First-principles data

Formula	Space group	Case	Functional	Electron effective mass m* [m_e]
CO2-III	Cmce	at 1 GPa	HISS	0.71